According to r2SCAN, Li2SnO3 (space group P3112) has a bulk modulus K of 125 GPa.

According to r2SCAN, CsNa$_{2}$P$_{11}$ (space group R32, rhombohedral) has a bulk modulus K of 18 GPa.

According to PBEsol, Na3SbO4 (space group P2/c) has a bulk modulus K of 71 GPa.

According to r2SCAN, Ti$_{6}$O$_{2}$N (space group P$\bar{3}$1m, trigonal) has a bulk modulus K of 204 GPa.

At the r²SCAN+rVV10 level, WMoO$_{6}$ (space group P2$_{1}$/c, monoclinic) shows a bulk modulus K of 73 GPa.

At the r2SCAN level, BaAcSiO$_{3}$N (space group Pnma, orthorhombic) shows a bulk modulus K of 106 GPa.

According to r²SCAN+rVV10, KNbN$_{2}$ (space group C2/c, monoclinic) has a bulk modulus K of 38 GPa.

At the r2SCAN level, NiPt$_{2}$Bi$_{3}$ (space group P6$_{3}$/mmc, hexagonal) shows a bulk modulus K of 112 GPa.

At the r2SCAN level, LiPt (space group R$\bar{3}$m, rhombohedral) shows a bulk modulus K of 126 GPa.

According to r2SCAN, Ga$_{38}$AsN$_{37}$ (space group P3, trigonal) has a bulk modulus K of 190 GPa.

At the PBEsol level, Ca2Ir2Sn (space group C2/c) shows a bulk modulus K of 87 GPa.

According to r2SCAN, ScHfCu$_{2}$As$_{3}$ (space group R3m, rhombohedral) has a bulk modulus K of 109 GPa.